Calculated properties

| formula | symmetry | case | functional | remark | density of electronic states g(E) within roughly 0.2 eV on either side of the Fermi level [states/eV per atom] |
|---|---|---|---|---|---|
| monoclinic TlFeSe2 | C2/m, no. 12 | -1% uniaxial strain along [010] | HSE03 | not the ground state; doubtful: this method may have relaxed the cell to another structure than the given one | 0.292 |
| orthorhombic La2YBiTe2 | Imm2, no. 44 | - | TM | - | 0.551 |